Calculated properties

Formula, Theory, Remark, Result
a-(TiO₂)₀.₅₄₁(Nb₂O₅)₀.₁₇₆(GeO₂)₀.₂₈₂, r2SCAN with HSE06's shift, a learned potential made the glass, calculated Tauc gap 4.18 eV; refractive index at 633 nm 2.137
a-Si₀.₆₄Mg₀.₃₆O₁.₀₂N₀.₄₂, r2SCAN with HSE06's shift, a learned potential made the glass, calculated Tauc gap 5.33 eV; refractive index at 633 nm 1.710
amorphous Ge49S51, r2SCAN with HSE06's shift, "a learned potential made the glass; this method failed a lab check: Tauc gap, between like materials", calculated Tauc gap 0.955 eV
a-(La₂O₃)₀.₃₅(ZrO₂)₀.₄₄₃(Y₂O₃)₀.₀₇₉(SiO₂)₀.₁₂₉, r2SCAN with HSE06's shift, a learned potential made the glass, calculated Tauc gap 5.32 eV; refractive index at 633 nm 2.044
a-(ZrO₂)₀.₉₄₇(Ta₂O₅)₀.₀₅₃, r2SCAN with HSE06's shift, a learned potential made the glass, calculated Tauc gap 5.04 eV; refractive index at 633 nm 2.186
a-Si₀.₆₃Y₀.₃₇O₁.₃₉N₀.₂₈, r2SCAN with HSE06's shift, a learned potential made the glass, calculated Tauc gap 5.33 eV; refractive index at 633 nm 1.776
amorphous Hf80Ta20 oxide, r2SCAN with HSE06's shift, a learned potential made the glass, calculated Tauc gap 5.01 eV; refractive index at 633 nm 2.097
a-(Ta₂O₅)₀.₃₇₆(TiO₂)₀.₃₁₂(Nb₂O₅)₀.₀₄₃(TeO₂)₀.₂₇, r2SCAN with HSE06's shift, a learned potential made the glass, calculated Tauc gap 4.11 eV; refractive index at 633 nm 2.181